r2SCAN+rVV10 with PBEsol's Born charges and ε∞ gives Al-doped SrTiO3 perovskite with 1 Al on Ti sites and 1 interstitial hydrogen per 8 f.u. (lowest arrangement found, stress-free, space group P1, pseudocubic axes a ≤ b ≤ c, single domain at 0 K and fixed strain) (remark: this method missed its lab check; the cell is polar, so this may be a frozen ferroelectric's response; omits the quantum motion that keeps real SrTiO3 non-polar) a large-signal permittivity along c over ±1 MV/cm of 154, a P(1 MV/cm) − P(0) along c in the stiffer sense of 13.21 μC/cm2, a stored energy density at 1 MV/cm along c (stiffer field polarity) of 4.66 J/cm³, an induced polarization at 1 MV/cm in the softer direction along the c axis of 13.93 μC/cm2 and a stored energy density at 1 MV/cm along c (softer field polarity) of 4.81 J/cm³.

transition-state theory on rev-vdW-DF2//r2SCAN+rVV10 gives H2O adsorbed on a full inhibitor layer of ethanethiol (bound by EtSH → C2H5S* + ½ H2; 6.3 per nm²) on bare Ru(0001) surface (1.57 nm² cell, gas at 10 Pa) (remark: r2SCAN+rVV10 missed its lab check on layers' densities and losses) a log10 of the fractional coverage of physisorbed or chemisorbed intact molecules in equilibrium with the gas at 250 °C, not counting reactions of -11.6.

r2SCAN on HSE06 geometries predicts that a complex of F in an interstitial position and H in an interstitial position in low quartz (SiO2) (charge -1, spin 1/2, about C1 symmetry, nucleus: O with 2 Si at 1.61 Å, 2.31 Å from the atom with the most spin) (remark: this charge is never the stable one) has a ¹⁷O NQCC of -5.28 MHz and an integrated spin magnetization in the atom's Voronoi volume of 0.029 electrons.

r2SCAN on HSE06 geometries predicts that Ga on the N site in wurtzite GaN [P6_3mc] (charge +1, spin 3/2, about C3v symmetry, nucleus: Ga with 4 N at 1.92 to 1.96 Å, 4.94 Å from the atom with the most spin, mean of 3 alike) has a CQ(⁶⁹Ga) of -10.6 MHz and an integrated spin magnetization in the atom's Voronoi volume of 0.008 electrons.

ωB97X-D3(BJ) gives gaseous CCl3O⁻ (singlet, anion of: trichloromethoxy radical) a Hirshfeld (stockholder) charge of each Cl atom of -0.24 e, a Hirshfeld atomic charge of C of 0.07 e and a Hirshfeld atomic charge of O of -0.35 e.

rev-vdW-DF2 predicts that the elementary step CH3NH2* → CH3NH* + H* on the Si-terminated (011) surface of IrSi (axes b < a < c) (remark: this method missed its lab check) has an activation energy from the adsorbed reactant of 0.75 eV and a transition-state energy relative to the gas-phase reactant of -0.82 eV.

r2SCAN ΔSCF on r2SCAN+rVV10 geometries gives a C atom (in C5H7O2; bonded to H and 2 C) of reacted acetylacetone (enol) (split into C5H7O2 (on Hf) and H (on O)) on monoclinic HfO2(001) hydroxylated to 7.6 bridged OH groups/nm² (coverage 0.95 per nm²) (remark: not checked against measurements; other products may be lower) a ΔBE(C 1s) vs. C bonded to H and 2 C in Hacac(g) of -1.08 eV, an initial-state part of the C 1s shift (relative to C bonded to H and 2 C in gaseous Hacac) of 0.09 eV and a final-state (screening) part of the C 1s shift (relative to C bonded to H and 2 C in gaseous Hacac) of -1.17 eV.

HSE06 gives O vacancy with added Se near the amorphous SiO2/amorphous InGaZnO4 interface (model 2) (1.2 Å into the amorphous InGaZnO4 from interface 1) (remark: one site in one model; a metastable level; the glass itself may hold the carrier; includes a wider rearrangement of the stack; its depth differs with its charge; this method missed its lab check) an ε(+2/+1) − E_VBM, a-InGaZnO4 of 2.11 eV.

PBEsol predicts that the clean TiC(100) surface with an adsorbed W_5 cluster (unreacted with the surface) (remark: the same calculation in r2SCAN+rVV10 missed its lab check) has an energy of the heaped or upright form less the flat-lying form of -0.74 eV.

r2SCAN with half a core hole predicts that an O atom (neighbours Zn at 1.91 Å (which has 3 O), Zn at 2.00 Å (4 O), Zn at 2.01 Å (4 O), In at 2.14 Å (5 O); 3.08 Å from the defect) at an O vacancy (charge +2; the missing O was bonded to 2 In and 2 Zn; nearest metals In at 2.2 Å, Zn at 2.5 Å, Zn at 2.5 Å, In at 2.7 Å and In at 3.2 Å) in amorphous In-Zn mixed oxide with a molar In-to-Zn ratio of 1:3 (remark: such values missed their lab check; a learned potential made the glass) has an O K-edge XAS onset shift vs. the same atom in the defect-free structure of 0.23 eV and an E_centroid(with defect) − E_centroid(without defect) for the same atom's O K-edge absorption of 0.07 eV.

B2GP-PLYP-D3(BJ)//ωB97X-D3(BJ) gives the separation of gas-phase V(OH) into neutral V and OH fragments (remark: not checked against measurements; a ground state's spin is unsure) a bond dissociation energy (BDE) at 0 K of 4.25 eV.

DD-PBE0 on HSE06 geometries gives interstitial B in zinc-blende SiGe [F-43m] (an ordered alloy, charge 0, spin 1/2, about Cs symmetry, nucleus: Si with 4 Ge at 2.40 to 2.46 Å, 5.85 Å from the atom with the most spin) (remark: this charge is never the stable one; the isotropic part lacks core polarization) an isotropic part of the ²⁹Si hyperfine tensor of -56.2 MHz and a b(²⁹Si) (A∥ = a + 2b) of -3.99 MHz.